HSE gives Al8 Cr1 (space group I4/mmm, No. 139) (remark: doubtful: it includes the strain energy of another functional's geometry) an E_f of -0.02 eV/atom.
r2SCAN+D3(BJ)-ATM gives a two-dimensional structure of I2 Pd1 Se6 (space group P1̄, No. 2) (1-layer) an E_f of -0.11 eV/atom.
r²SCAN gives Ni3 V4 (space group P6/mmm, No. 191) an E_f of -0.19 eV/atom.
r²SCAN gives Ge4 Ru2 Y3 (space group C2/m, No. 12) an E_f of -0.84 eV/atom.
TM gives Al1 In3 La4 Se8 (space group Cm, No. 8) (remark: doubtful: it includes the strain energy of another functional's geometry) an E_f of -1.42 eV/atom.
r2SCAN+rVV10 predicts that Cu2 O1 (space group Cmcm, No. 63) has an E_f of -0.39 eV/atom. Experimentally, Cu2 O1 (cubic, Pn-3m) has a formation enthalpy of -168.6 kJ/mol.
PET-MAD-S 1.6 (machine-learned potential) predicts that Y2Cu3Ga2 (space group C2/m) has an E_f of -0.44 eV/atom.
WC gives Bi1 La1 O9 Sc3 Y1 (space group Cm, No. 8) (remark: doubtful: it includes the strain energy of another functional's geometry) an E_f of -3.10 eV/atom.